Computed values

At the DFT-HSE06 level, ZnCa2NAs (100) (space group P21/m) (film thickness 6.3 Å) shows an electron affinity (EA) of 1.74 eV.
According to rev-vdW-DF2, a 2D sheet of titanium dichloride (TiCl2) (space group Fmm2) (2-layer-thick film) has an IP of 4.44 eV.
According to DFT-PBEsol, CrB-type vanadium monoboride (space group Cmcm) has a calculated band-gap energy of 0.00 eV. Experiment gives it a band gap of 0 eV (metallic, no gap).
According to DFT-r2SCAN, a neutral iron-on-rhodium antisite defect (Fe(Rh)) (site 2 of 5) in Rh14FeCr (space group P4/mmm) (32 atoms per supercell) has an average outward displacement of the defect's nearest neighbors of -0.007 angstrom and a maximum atomic displacement in the host lattice of 0.013 angstrom.
At the DFT-HSE06 level, a neutral tin vacancy defect (v(Sn)) (7-fold site) in Sn2Au3Sr (space group P-1) (24 atoms per supercell) shows a DOS within ~0.4 eV of E_F of 0.285 states/eV per atom.
According to DFT-r2SCAN, Al3Rh2Fe (110) (space group P4/mmm) (film thickness 4.1 Å) (remark: doubtful: it includes the strain energy of another functional's geometry) has an E_surf of 1.93 J m-2.
At the PET-MAD-S 1.6 (machine-learned potential) level, In5AgMg4 (space group P4/mmm) shows an incompressibility of 48 GPa.
According to DFT-r2SCAN, the (001) surface of ruthenium(IV) oxide (RuO2) (space group C2/m) (film thickness 10.8 Å) has a work function φ of 5.58 eV. In the lab, RuO2 (P42/mnm) shows a work function of 5 eV (approximate, electrode).
According to DFT-PBEsol, ZrCuGa (space group P-6m2) has an average volume per atom of 16.1 Å3/atom.
According to DFT-r2SCAN, a neutral niobium-on-scandium antisite defect (Nb(Sc)) in NbSc3O (space group Pm-3m) (40 atoms per supercell) has a DOS within ~0.4 eV of E_F of 0.973 states/eV per atom.
At the r2SCAN+D3(BJ)-ATM level, AlCu4Ag2 (11-20) (space group R3m) (film thickness 4.1 Å) shows a calculated band-gap energy of 0.00 eV.
According to PBEsol+DMFT, half-Heusler NiTiSb (110) (film thickness 6.2 Å) has a max. long-lived d moment (PM state) of 0.386 μB, a largest equal-time local magnetic moment of any d shell of 1.696 μB and a quasiparticle mass enhancement factor m*/m_b of 1.385.